First-principles data

LiAlGeS4 (I-4) / r2SCAN shifted to the HSE06 gap / onset of direct absorption at 1 per μm 4.28 eV / computed onset above band gap 0.45 eV / onset of direct absorption at 10 per μm 4.36 eV / direct absorption at 589 nm 0.00 per μm / efficiency of an ideal solar cell 0.5 μm thick by direct absorption 0.0 %
Rb2FeCrF6 (I4/mmm) / r2SCAN+U shifted to the HSE06 gap / onset of direct absorption at 1 per μm 5.16 eV / computed onset above band gap 1.04 eV / onset of direct absorption at 10 per μm 5.36 eV / direct absorption at 589 nm 0.00 per μm / efficiency of an ideal solar cell 0.5 μm thick by direct absorption 0.0 %
Rb3Cd2MnF9 (P-3m1) / r2SCAN+U shifted to the HSE06 gap / onset of direct absorption at 1 per μm 4.63 eV / computed onset above band gap 1.00 eV / onset of direct absorption at 10 per μm 7.29 eV / direct absorption at 589 nm 0.00 per μm / efficiency of an ideal solar cell 0.5 μm thick by direct absorption 0.0 %
C16H6O8Pb2 (C2/m) / r2SCAN+rVV10 shifted to the HSE06 gap / onset of direct absorption at 1 per μm 3.25 eV / computed onset above band gap 0.00 eV / onset of direct absorption at 10 per μm 3.71 eV / direct absorption at 589 nm 0.00 per μm / efficiency of an ideal solar cell 0.5 μm thick by direct absorption 2.6 %
LiAgCu2Cl4 (I-42m) / r2SCAN shifted to the HSE06 gap / onset of direct absorption at 1 per μm 2.87 eV / computed onset above band gap 0.03 eV / onset of direct absorption at 10 per μm 4.99 eV / direct absorption at 589 nm 0.00 per μm / efficiency of an ideal solar cell 0.5 μm thick by direct absorption 5.8 %
Cs2PbCu2Cl6 (C2/m) / r2SCAN+rVV10 shifted to the HSE06 gap / onset of direct absorption at 1 per μm 3.53 eV / computed onset above band gap 0.27 eV / onset of direct absorption at 10 per μm 3.85 eV / direct absorption at 589 nm 0.00 per μm / efficiency of an ideal solar cell 0.5 μm thick by direct absorption 1.1 %
Pb2(CN2)Br2 (C2/m) / r2SCAN+rVV10 shifted to the HSE06 gap / onset of direct absorption at 1 per μm 3.76 eV / computed onset above band gap 0.62 eV / onset of direct absorption at 10 per μm 4.04 eV / direct absorption at 589 nm 0.00 per μm / efficiency of an ideal solar cell 0.5 μm thick by direct absorption 1.0 %
AgGe2BO6 (C2/c) / r2SCAN shifted to the HSE06 gap / onset of direct absorption at 1 per μm 4.53 eV / computed onset above band gap 0.96 eV / onset of direct absorption at 10 per μm 5.94 eV / direct absorption at 589 nm 0.00 per μm / efficiency of an ideal solar cell 0.5 μm thick by direct absorption 0.1 %
ZnHfTeO6 (P-31c) / r2SCAN shifted to the HSE06 gap / onset of direct absorption at 1 per μm 4.29 eV / computed onset above band gap 0.18 eV / onset of direct absorption at 10 per μm 5.25 eV / direct absorption at 589 nm 0.00 per μm / efficiency of an ideal solar cell 0.5 μm thick by direct absorption 0.0 %
CaNiPt3O8 (R-3m) / r2SCAN+U shifted to the HSE06 gap / onset of direct absorption at 1 per μm 3.92 eV / computed onset above band gap 0.28 eV / onset of direct absorption at 10 per μm 4.18 eV / direct absorption at 589 nm 0.00 per μm / efficiency of an ideal solar cell 0.5 μm thick by direct absorption 0.3 %
Cs4U(SCN)8 (P4/n) / r2SCAN+rVV10 shifted to the HSE06 gap / onset of direct absorption at 1 per μm 2.96 eV / computed onset above band gap 0.02 eV / onset of direct absorption at 10 per μm 4.17 eV / direct absorption at 589 nm 0.00 per μm / efficiency of an ideal solar cell 0.5 μm thick by direct absorption 1.6 %
KLiTe (P4/nmm) / r2SCAN+rVV10 shifted to the HSE06 gap / onset of direct absorption at 1 per μm 3.41 eV / computed onset above band gap 0.05 eV / onset of direct absorption at 10 per μm 3.99 eV / direct absorption at 589 nm 0.00 per μm / efficiency of an ideal solar cell 0.5 μm thick by direct absorption 1.6 %
NaRhP2O7 (P21) / r2SCAN shifted to the HSE06 gap / onset of direct absorption at 1 per μm 3.70 eV / computed onset above band gap 0.18 eV / onset of direct absorption at 10 per μm 4.33 eV / direct absorption at 589 nm 0.00 per μm / efficiency of an ideal solar cell 0.5 μm thick by direct absorption 0.5 %
Cs3ClF2 (P-3m1) / r2SCAN+rVV10 shifted to the HSE06 gap / onset of direct absorption at 1 per μm 6.50 eV / computed onset above band gap 0.11 eV / onset of direct absorption at 10 per μm 7.31 eV / direct absorption at 589 nm 0.00 per μm / efficiency of an ideal solar cell 0.5 μm thick by direct absorption 0.0 %
Ba2FeCl6 (P21/c) / r2SCAN+U+rVV10 shifted to the HSE06 gap / onset of direct absorption at 1 per μm 4.80 eV / computed onset above band gap 0.84 eV / onset of direct absorption at 10 per μm 5.83 eV / direct absorption at 589 nm 0.00 per μm / efficiency of an ideal solar cell 0.5 μm thick by direct absorption 0.0 %
CsRb2LaF6 (C2/m) / r2SCAN shifted to the HSE06 gap / onset of direct absorption at 1 per μm 8.09 eV / computed onset above band gap 0.50 eV / onset of direct absorption at 10 per μm 9.08 eV / direct absorption at 589 nm 0.00 per μm / efficiency of an ideal solar cell 0.5 μm thick by direct absorption 0.0 %
C4H5N2O3P (P21/c) / r2SCAN+rVV10 shifted to the HSE06 gap / onset of direct absorption at 1 per μm 4.40 eV / computed onset above band gap 0.20 eV / onset of direct absorption at 10 per μm 5.25 eV / direct absorption at 589 nm 0.00 per μm / efficiency of an ideal solar cell 0.5 μm thick by direct absorption 0.0 %
NH4CdCl3 (Pnma) / r2SCAN+rVV10 shifted to the HSE06 gap / onset of direct absorption at 1 per μm 5.28 eV / computed onset above band gap 0.18 eV / onset of direct absorption at 10 per μm 5.95 eV / direct absorption at 589 nm 0.00 per μm / efficiency of an ideal solar cell 0.5 μm thick by direct absorption 0.0 %
CsEuW2O8 (C2/c) / r2SCAN shifted to the HSE06 gap / onset of direct absorption at 1 per μm 3.07 eV / computed onset above band gap 0.09 eV / onset of direct absorption at 10 per μm 3.16 eV / direct absorption at 589 nm 0.00 per μm / efficiency of an ideal solar cell 0.5 μm thick by direct absorption 4.0 %
SrCaMo2O8 (I-4m2) / r2SCAN shifted to the HSE06 gap / onset of direct absorption at 1 per μm 5.48 eV / computed onset above band gap 0.13 eV / onset of direct absorption at 10 per μm 5.87 eV / direct absorption at 589 nm 0.00 per μm / efficiency of an ideal solar cell 0.5 μm thick by direct absorption 0.0 %
LaTa(PO4)2(SO4) (Cc) / r2SCAN shifted to the HSE06 gap / onset of direct absorption at 1 per μm 5.07 eV / computed onset above band gap 0.29 eV / onset of direct absorption at 10 per μm 5.30 eV / direct absorption at 589 nm 0.00 per μm / efficiency of an ideal solar cell 0.5 μm thick by direct absorption 0.0 %
NaH5P2O6 (Cc) / r2SCAN shifted to the HSE06 gap / onset of direct absorption at 1 per μm 8.12 eV / computed onset above band gap 0.03 eV / onset of direct absorption at 10 per μm 8.76 eV / direct absorption at 589 nm 0.00 per μm / efficiency of an ideal solar cell 0.5 μm thick by direct absorption 0.0 %
EuBe2(BO3)2 (Fddd) / r2SCAN shifted to the HSE06 gap / onset of direct absorption at 1 per μm 4.37 eV / computed onset above band gap 0.56 eV / onset of direct absorption at 10 per μm 4.84 eV / direct absorption at 589 nm 0.00 per μm / efficiency of an ideal solar cell 0.5 μm thick by direct absorption 0.0 %
C12H17KO (P21) / r2SCAN+rVV10 shifted to the HSE06 gap / onset of direct absorption at 1 per μm 4.27 eV / computed onset above band gap 0.39 eV / onset of direct absorption at 10 per μm 4.35 eV / direct absorption at 589 nm 0.00 per μm / efficiency of an ideal solar cell 0.5 μm thick by direct absorption 0.0 %
PbYAgF6 (P-31c) / r2SCAN shifted to the HSE06 gap+SOC / onset of direct absorption at 1 per μm 5.24 eV / computed onset above band gap 0.37 eV / onset of direct absorption at 10 per μm 5.51 eV / direct absorption at 589 nm 0.00 per μm / efficiency of an ideal solar cell 0.5 μm thick by direct absorption 0.0 %
AlPO4 (P-1) / r2SCAN shifted to the HSE06 gap / onset of direct absorption at 1 per μm 9.13 eV / computed onset above band gap 1.60 eV / onset of direct absorption at 10 per μm 9.57 eV / direct absorption at 589 nm 0.00 per μm / efficiency of an ideal solar cell 0.5 μm thick by direct absorption 0.0 %
PbZr3O7 (P21/m) / r2SCAN shifted to the HSE06 gap / onset of direct absorption at 1 per μm 4.74 eV / computed onset above band gap 0.50 eV / onset of direct absorption at 10 per μm 5.19 eV / direct absorption at 589 nm 0.00 per μm / efficiency of an ideal solar cell 0.5 μm thick by direct absorption 0.0 %
NaTlSnF6 (P312) / r2SCAN shifted to the HSE06 gap / onset of direct absorption at 1 per μm 5.71 eV / computed onset above band gap 0.20 eV / onset of direct absorption at 10 per μm 6.04 eV / direct absorption at 589 nm 0.00 per μm / efficiency of an ideal solar cell 0.5 μm thick by direct absorption 0.0 %
K3Sr(CO3)(PO4) (P21/m) / r2SCAN shifted to the HSE06 gap / onset of direct absorption at 1 per μm 7.30 eV / computed onset above band gap 1.35 eV / onset of direct absorption at 10 per μm 8.41 eV / direct absorption at 589 nm 0.00 per μm / efficiency of an ideal solar cell 0.5 μm thick by direct absorption 0.0 %
Rb3TiF6 (P-1) / r2SCAN+U shifted to the HSE06 gap / onset of direct absorption at 1 per μm 8.11 eV / computed onset above band gap 4.77 eV / onset of direct absorption at 10 per μm 8.33 eV / direct absorption at 589 nm 0.00 per μm / efficiency of an ideal solar cell 0.5 μm thick by direct absorption 0.1 %
SmTaO4 (P2/c) / r2SCAN shifted to the HSE06 gap (remark: 4f levels left out) / onset of direct absorption at 1 per μm 6.05 eV / computed onset above band gap 0.42 eV / onset of direct absorption at 10 per μm 6.29 eV / direct absorption at 589 nm 0.00 per μm / efficiency of an ideal solar cell 0.5 μm thick by direct absorption 0.0 %
Na2CeAcS4 (P2/m) / r2SCAN+rVV10 shifted to the HSE06 gap / onset of direct absorption at 1 per μm 3.12 eV / computed onset above band gap 0.06 eV / onset of direct absorption at 10 per μm 5.38 eV / direct absorption at 589 nm 0.00 per μm / efficiency of an ideal solar cell 0.5 μm thick by direct absorption 2.3 %